Calculated properties

crystal, symmetry, case, theory, remark, result
HfZrO4, Pc, "pair made of a substitutional Sc impurity at the Hf site and a substitutional Y impurity at the Zr site, polar orthorhombic phase, Hf and Zr in alternate (001) planes, charge 0, atom: Y with 7 O at 2.19 to 2.36 Å, part of the defect", HSE06 ΔSCF on r2SCAN geometries, "such values missed their lab check, which had only other elements", Y 3d XPS chemical shift vs. Y on the Hf site (q = -1) 0.35 eV
2H-AlN, -, "pair made of a substitutional Si impurity at the Al site and a substitutional Y impurity at the Al site, charge -1, atom: Y with 5 N at 2.16 to 2.94 Å and 1 Si at 2.72 Å, part of the defect", PBEsol ΔSCF on r2SCAN geometries, "such values missed their lab check, which had only other elements", Y 3d XPS chemical shift vs. Y on the Al site (q = 0) -1.19 eV